At the LDA level, MoNb₃O₆ in R3 shows an electronic DOS in a window of about ±0.2 eV centered on the Fermi energy of 0.667 states/eV per atom.
At the GFN1-xTB (tight binding) level, TiSSe in P-3m1 (uniaxial [1-100] strain of +2%) (remark: doubtful: it relaxed to a cell whose proportions differ from the given one's by over 8%) shows a cell volume per atom of 18.4 Å^3/atom.